Computed values

We ran r²SCAN on Ti6Ga2C in P-3m1 and found that its net spin moment is 0.00 μ_B/atom.
When Mn3FeGe4 in R3 (double counting: fixed, bands: pbesol, kelvin: 300) is calculated with PBEsol+DMFT at 300 K with a fixed double counting, the minimum of the magnetic-ion character at the VBM and at the CBM (DMFT, 0 if gapless or if the gap is set by a wide band) is 0.00 %.
We ran r²SCAN on chalcopyrite CuBSe2 in I-42d and found that its enthalpy of formation is -0.19 eV atom⁻¹.
We ran r²SCAN on Hf2Ta2C3(001) in C2/m and found that its surface energy γ is 2.52 J/m^2.
When In2TeS4 in I4/m is calculated with HSE, the calculated smallest direct gap is 2.63 eV.
When Cd4Te2SeS in I-42m is calculated with derived from DFT (r2SCAN), the r²SCAN bandgap before the G₀W₀ correction is 0.94 eV.
When SrSi6N8 in Imm2 is calculated with r2SCAN+rVV10, the net spin moment is 0.00 μ_B/atom.
We ran r2SCAN with spin-orbit coupling in second variation on CaFeC in P4/nmm and found that its μ_orb of the most magnetic atom (r2SCAN) is 0.032 μB.
When Cs2PdAs2 in Cmcm is calculated with r2SCAN+rVV10, the net spin moment is 0.00 μ_B/atom.
We ran r²SCAN on Y5ScN6 in C2/m and found that its net spin moment is 0.00 μ_B/atom.
We ran r²SCAN on AsTe in Fm-3m and found that its calculated density is 6.55 g/cm³, its decomposition energy ΔEd (compound minus competing phases) is 152 meV atom⁻¹, its cohesion energy is 2.42 eV atom⁻¹ and its N(EF) is 0.48 per eV per atom.
When Ti3MnB4 in Pm is calculated with r²SCAN, the volume per atom is 10.0 Å³ per atom.
When TaVO4 in I41md is calculated with r2SCAN+U, the shear elastic modulus is 105 GPa and the modulus of elasticity in tension is 274 GPa.
When BaYSi4N7 in P63mc is calculated with diffusion Monte Carlo on cohesion (with LDA's fixed nodes, against r2SCAN+rVV10), the diffusion Monte Carlo correction to the cohesive energy is -0.11 eV atom⁻¹.
When Nb3Au2 in I4/mmm is calculated with the RPA on a reaction (on r2SCAN's orbitals), the RPA energy released on H2 uptake is 0.49 eV per molecule.
We ran LDA on Mg4PtCu in I422 (compare: mixture) and found that its DFT-LDA atomic volume is 17.39 Å³ per atom and its formation energy in the local density approximation is -0.421 eV atom⁻¹.